Calculated properties

We ran PBEsol ΔSCF on r2SCAN+rVV10 geometries on an F atom (bonded to C; one of 3 alike) of intact adsorbed CF3COOH on monoclinic HfO$_2$ ($\bar{1}$11) surface after fluorination (18.3 × 10¹⁴ F atoms/cm²) (coverage 0.76 per nm²) (remark: not checked against measurements; the surface is metastable, as it has a lower form; a bond of the surface opens) and found that its F 1s BE shift (reference: F attached to C in CF$_3$COOH vapor) is -0.15 eV.
We ran r2SCAN ΔSCF on r2SCAN+rVV10 geometries on an F atom (bonded to Mo; accepting an H bond from O; one of 5 alike) of intact adsorbed MoF6 on hydroxylated (0001) surface of wurtzite ZnO with 5.6 bridging OH groups per nm² (coverage 0.92 per nm²) (remark: not checked against measurements; the slab has an unscreened polarization field; partly dissociated, with a bond stretched by over 18%; a bond of the surface opens) and found that its F 1s BE shift (reference: F attached to Mo in MoF$_6$ vapor) is -5.45 eV, its initial-state contribution to the F 1s core-level shift relative to F bonded to Mo in gas-phase MoF$_6$ is -4.37 eV and its final-state relaxation contribution to the F 1s chemical shift from fluorine bonded to molybdenum in the free MoF$_6$ molecule is -1.08 eV.
We ran PBEsol ΔSCF on r2SCAN+rVV10 geometries on an F atom (bonded to Hf; one of 2 alike) of intact adsorbed HfF4 on hydroxylated monoclinic ZrO$_2$($\bar{1}$11) surface (4.5 bridging OH/nm²) (coverage 0.75 per nm²) (remark: not checked against measurements; a bond of the surface opens) and found that its F 1s BE shift (reference: F attached to Hf in HfF$_4$ vapor) is -3.03 eV.